DFT results

Meep, on r²SCAN with the gap of HSE06 run on V₃Pb₅O₁₂ in P6₃/m, hexagonal finished: wire-grid extinction ratio at 193 nm = 36.0 dB, wire-grid transmittance at 193 nm = 21 %
r²SCAN, from the optical spectrum run on Pd₆Se in Pnma, orthorhombic finished: plasma energy of the free electrons = 2.57 eV
HSE06 run on Ni-diopside (NiCaSi₂O₆) finished: calculated least direct gap = 6.04 eV
r²SCAN+U+rVV10 run on ZrSiO₃ in R3̄, rhombohedral finished: lattice thermal conductivity in its best direction at 300 K by the Boltzmann equation in r2SCAN+U = 8.63 W/(m K)